Calculations on the etch step CH3Cl(g) → CH3 (on 1 O) + Cl (on 1 Zr) (CH3Cl breaking its C-Cl bond) on m-ZrO2(-111), clean surface (1.33 nm² cell) with rev-vdW-DF2//r2SCAN+rVV10 (remark: not checked against measurements) yield a ΔE_ads before reaction (negative if bound) of -0.65 eV and a ΔE_rxn (separated reactants → product) of -1.28 eV.
With HSE06-D3(BJ)//r2SCAN+rVV10, we obtain for the ligand transfer F* + SiHCl(CH3)2 → Cl* + SiHF(CH3)2, which hands Cl to the added Zr atom (originally bonded to 6 F) on β-ZrF4(100) with one added ZrF4 unit (1.54 nm² cell) (remark: not checked against measurements) a ΔE_ads before reaction (negative if bound) of -0.68 eV, a net reaction energy including product desorption, relative to the separated reactants of -0.10 eV, a final-state energy before desorption, relative to the separated reactants of -0.93 eV and an energy change on desorption of the gaseous product of 0.83 eV.
Calculations on the etch step (*O)Si(OH)3 + H2O(g) → *OH + Si(OH)4(g) (H2O breaking the last Si-O back bond; once the site has reacted with 2 H2O) on hydroxylated (101) face of α-cristobalite (SiO2) bearing 4.9 Q³ silanols per nm² (1.63 nm² cell) with RPBE//r2SCAN+rVV10 (remark: not checked against measurements) yield a ΔE_ads prior to reaction (< 0 when bound) of -0.41 eV, an energy of the separated products relative to the separated reactants of -0.12 eV, a reaction energy E_rxn (separated reactants to separated products, best of the sites sampled) of -0.15 eV, an adsorbed product complex energy with respect to the isolated reactants of -0.24 eV and an E_des of the gaseous product of 0.12 eV.
With ωB97M-V//r2SCAN+rVV10, we obtain for the etch step *AsH + HCl(g) → Cl (on 2 Ga) + *AsH-H (HCl splitting its H-Cl bond) on GaAs(100)-(2×2), ending in As dimers with one H each (1.28 nm² cell) (remark: not checked against measurements) a ΔE_ads before reaction (negative if bound) of -0.32 eV and a ΔE_rxn (separated reactants → product) of -0.71 eV.
Calculations on the reaction N-SiCl3* + NH3 → N-SiCl2(NH2)* + HCl (co-reactant's ligand exchange; following N-H* + SiCl4 → N-SiCl3* + HCl; the grafted Si is bonded to one NH of the surface) on NH2/NH-terminated β-Si3N4(0001) (6.0 NH2 nm⁻², 6.0 NH nm⁻²) (1.50 nm² cell) with RPBE//r2SCAN+rVV10 (remark: not checked against measurements) yield an adsorption energy of the reactant before it reacts (negative values mean binding) of 0.24 eV, an overall reaction energy, from separated reactants to separated products of 0.28 eV, a product-complex energy relative to the separated reactants (products adsorbed, not yet desorbed) of -0.33 eV and a ΔE_des of the gaseous product of 0.61 eV.
With RPBE//r2SCAN+rVV10, we obtain for the reaction SiH2Cl2 → SiH2Cl* + Cl* (dissociative adsorption) on W(110) clean surface (1.13 nm² cell) (remark: not checked against measurements) an adsorption energy of the reactant before it reacts (negative values mean binding) of -1.78 eV and a reaction energy ΔE, separated reactants → product of -2.44 eV.
With HSE06-D3(BJ)//r2SCAN+rVV10, we obtain for the reaction AsH3(g) → AsH2* + H* (dissociative adsorption; AsH2 goes to the Ge atom and H to the Si atom) at the two atoms of one dimer (bare Si and bare Ge) on clean Si0.5Ge0.5(001)-(2×1) surface, pseudomorphically strained to Si (−2.0% strain) (2.36 nm² cell) (remark: not checked against measurements; one random arrangement of the alloy; the adsorbed state is at another site) an adsorption energy of the reactant before it reacts (negative values mean binding) of -1.27 eV.
Calculations on the ligand transfer Cl* + Hhfac → hfac* + HCl, which hands hfac to a top Mg atom (originally bonded to 5 Cl) on (10-14)-oriented MgCl2 surface (1.56 nm² cell) with HSE06-D3(BJ)//r2SCAN+rVV10 (remark: not checked against measurements) yield a ΔE_ads before reaction (negative if bound) of -0.73 eV, a net reaction energy including product desorption, relative to the separated reactants of 0.16 eV, a final-state energy before desorption, relative to the separated reactants of -0.02 eV and an energy change on desorption of the gaseous product of 0.18 eV.